crystal & space group & case & method & remark & result & measured \\
\hline
Ti2Ni3Al & P4/mmm & on the lattice of Ti2Ru3Al & HISS & - & calculated bandgap 0.00 eV & - \\
LiO$_2$Cl & Cmcm, orthorhombic & - & rev-vdW-DF2 & doubtful: the differences between the cells may be largely numerical noise or rounding; without LO-TO splitting & top zone-centre optical mode 758 cm^-1 & - \\
CuSnBi & F$\bar{4}$3m, cubic & - & DFT (PBEsol) & without LO-TO splitting & top zone-centre optical mode 113 cm^-1 & - \\
NaBrF$_4$ (sodium tetrafluoridobromate(III)) & I$\bar{4}$, tetragonal & - & DFT (PBEsol) & doubtful & hole conductivity effective mass (directional harmonic mean) 5.982 m_0 & - \\
CuSiP2 & I-42d & - & DFT (r2SCAN) & - & formation energy per atom -0.18 eV atom⁻¹ & - \\
BaMoSbO$_6$ & P312, trigonal & - & DFT (PBEsol) & - & bulk modulus B$_0$ 85 GPa & - \\
As$_2$S$_5$ (diarsenic pentasulfide) & Fdd2, orthorhombic & - & hybrid DFT (HSE06) & doubtful: it includes the strain energy of another functional's geometry & formation energy per atom -0.07 eV atom⁻¹ & As2S5 (amorphous): formation enthalpy = -146 kJ/mol (298.15 K) \\
ZrSnPtS$_6$ & P3m1, trigonal & - & HSE06+D3(BJ) & - & formation energy per atom -0.98 eV atom⁻¹ & - \\